First-principles data

Formula  Symmetry  Case  Functional  Remark  Result
Ti4SiN3  P63/mmc  -  r2SCAN meta-GGA  -  density of states within about 0.4 eV of the Fermi energy 0.465 states/eV per atom
MgTiN2 (11-20) surface  R-3m  thickness t = 13.5 Å  DFT (PBEsol)  -  surface energy σ 2.50 J m⁻²
In2Ga2S3Se  Cm  isolated sheet, N = 2 layers  r2SCAN+D3(BJ)  doubtful  ionisation energy 6.23 eV
La7In  Fm-3m  Pb_In center, 1/4 substitution  HSE06 hybrid DFT  -  density of states within about 0.4 eV of the Fermi energy 1.202 states/eV per atom
LaCoC2  Cc  -  SCAN  doubtful: it includes the strain energy of another functional's geometry  formation enthalpy -0.36 eV per atom
SrPdAs (11-20) surface  P63/mmc  thickness t = 6.4 Å  HSE06 hybrid DFT  -  workfunction 3.35 eV
MoCr (110) surface  Pm-3m  thickness t = 8.4 Å  HSE12s  -  density of states within about 0.2 eV of the Fermi energy 0.660 states/eV per atom
Zr4Ag4Si5Ge3  I-42m  -  DFT (PBEsol)  -  density of states within about 0.4 eV of the Fermi energy 0.388 states/eV per atom; mixing enthalpy with respect to P4/nmm ZrAgGe2 and P4/nmm ZrAgSi2 9.945 meV/atom
ZrNi4Ga  F-43m  Ga_Zr⁰ center, cell size N_atoms = 24  r2SCAN+SOC  -  density of states within about 0.4 eV of the Fermi energy 0.718 states/eV per atom
LaPdGa  P-62m  -  MS1  -  density of states within about 0.4 eV of the Fermi energy 0.596 states/eV per atom
Hf4Ru3Ir  I4/mmm  -  PET-OMAD-S (machine-learned potential)  -  single-crystal elastic constant C44 84.34 GPa; νH 0.323; polycrystalline longitudinal elastic wave velocity vl 4.505 km/s; aggregate shear-wave velocity VS 2.305 km/s; θD from elastic constants 301.1 K
Hf2TaSSe5  -  neutral Se vacancy (site 1 of 5) in a sheet, 27-atom cell, from the pure elements  BEEF-vdW  doubtful: it includes the strain energy of another functional's geometry  energy of formation 2.90 eV
titanium arsenide (TiAs)  P213  (001)-oriented surface, thickness t = 10.0 Å  r2SCAN+SOC  doubtful: it includes the strain energy of another functional's geometry  surface energy σ 1.12 J m⁻²
AlGaTe5  I-4  -  PBEsol+D3(BJ)  -  directionally averaged hole effective mass (harmonic mean) 0.226 m_e; G_Hill 25.12 GPa; isotropic Young's modulus in the Voigt–Reuss–Hill (VRH) scheme 61.19 GPa; highest zone-center phonon frequency of the computed cell 326.5 cm-1; mixing enthalpy with respect to I4/m Ga2Te5 and I4/m Al2Te5 0.928 meV/atom; νH 0.218
SrCaGe (110) surface  F-43m  thickness t = 5.2 Å  PBEsol+D3(BJ)  -  conduction band minimum below the vacuum level 1.45 eV
Co2Ni3 (001) surface  I4/mmm  thickness t = 17.5 Å  PET-OMat-S (machine-learned potential)  -  surface energy σ 2.31 J m⁻²